* Cr2 S1 Se2 (space group #11), (10-1) slab: r²SCAN+rVV10 valence band maximum below the vacuum level 5.55 eV
* MnO (space group I-4m2), (112) surface: r2SCAN valence band maximum below the vacuum level 4.16 eV
* Al2 C1 S1 (space group #164), (0001) slab: r²SCAN+rVV10 valence band maximum below the vacuum level 5.85 eV
* Fe1 Ga1 O9 Zn6 (space group #194), (0001) slab: r²SCAN+U valence band maximum below the vacuum level 5.42 eV
* low quartz (silicon dioxide), (01-11) slab: r2SCAN valence band maximum below the vacuum level 8.32 eV [measured: SiO2 (amorphous): ionisation energy 9.4 eV]
* As1 Li1 Mg1 (space group #216), (110) slab: r2SCAN valence band maximum below the vacuum level 4.74 eV
* O4 Pb2 Ti1 (space group #135), (110) slab: r²SCAN+rVV10 valence band maximum below the vacuum level 4.60 eV
* Bi3 O8 Ta1 (space group #2), (-111) slab: r2SCAN valence band maximum below the vacuum level 6.33 eV
* Ca1 Rb3 Te7 Y3 (space group #160), (11-20) slab: r²SCAN+rVV10 valence band maximum below the vacuum level 4.26 eV
* Bi1 Br6 Fr2 Na1 (space group #225), (110) slab: r2SCAN valence band maximum below the vacuum level 6.53 eV
* Au1 N2 Nb1 (space group #166), (01-12) slab: r2SCAN valence band maximum below the vacuum level 5.14 eV
* Ge2 O6 Pb1 (space group #18), (011) slab: r2SCAN valence band maximum below the vacuum level 7.44 eV
* As1 K2 Se3 (space group #12), (110) slab: r²SCAN+rVV10 valence band maximum below the vacuum level 4.61 eV
* La2MoO6 (space group P-3m1), (10-11) surface: r2SCAN valence band maximum below the vacuum level 6.51 eV
* Bi6RuO12 (space group P-1), (1-10) surface: r2SCAN valence band maximum below the vacuum level 4.53 eV
* Fe4 O9 Sr3 (space group #204), (111) slab: r²SCAN+U valence band maximum below the vacuum level 5.30 eV
* As1 Ga1 Po1 Zn1 (space group #156), (11-20) slab: r2SCAN valence band maximum below the vacuum level 4.78 eV
* Ba1 Cu1 Fe1 O5 Y1 (space group #129), (112) slab: r²SCAN+U valence band maximum below the vacuum level 5.11 eV
* F2 Hg1 O2 Te1 (space group #63), (100) slab: r2SCAN valence band maximum below the vacuum level 7.82 eV
* ScOBr (space group Pmmn), (001) surface: r²SCAN+D4 valence band maximum below the vacuum level 7.61 eV
* Cd2PbAs2 (space group P-3m1), (01-11) surface: r²SCAN+rVV10 valence band maximum below the vacuum level 4.19 eV
* ScMgCF (space group P63mc), (10-10) surface: r2SCAN valence band maximum below the vacuum level 3.55 eV
* B5O3N3 (space group Pmmn), (010) surface: r2SCAN valence band maximum below the vacuum level 6.44 eV
* Bi3 Sb5 Se9 Te3 (space group #11), (001) slab: r²SCAN+rVV10 valence band maximum below the vacuum level 5.58 eV
* In2 Se5 Tl4 (space group #14), (100) slab: r²SCAN+rVV10 valence band maximum below the vacuum level 3.90 eV
* Be3 O4 Zn1 (space group #121), (102) slab: r2SCAN valence band maximum below the vacuum level 6.72 eV
* O8 Os2 Pb3 (space group #10), (010) slab: r2SCAN valence band maximum below the vacuum level 4.62 eV
* potassium monophosphide (space group #19), (101) slab: r²SCAN+rVV10 valence band maximum below the vacuum level 1.80 eV
* LiB2C5N (space group Pnma), (001) surface: r2SCAN valence band maximum below the vacuum level 4.75 eV
* Bi1 O1 S1 Sb1 Se1 (space group #129), (001) slab: r²SCAN+rVV10 valence band maximum below the vacuum level 5.16 eV
* Cu1 Te5 Y3 (space group #63), (130) slab: r2SCAN valence band maximum below the vacuum level 5.02 eV
* Cu1 Ni1 O2 (space group #63), (010) slab: r²SCAN+U valence band maximum below the vacuum level 5.56 eV